Formula & Case & Theory & Remark & Lattice constant along the shortest axis [angstrom] & Intermediate lattice parameter [angstrom] & Longest lattice parameter [angstrom] & Cell volume divided by the number of formula units [Å³] & Greatest distance of any atom from its ideal site [angstrom] \\
\hline
beryllium- and antimony-doped TiO$_{2}$ anatase (1 Be and 2 Sb in place of titanium in 16 formula units) & lowest arrangement found, stress-free, space group P1 & r2SCAN+rVV10 & not checked against measurements & 3.798 & 3.801 & 9.558 & 34.49 & 0.88 \\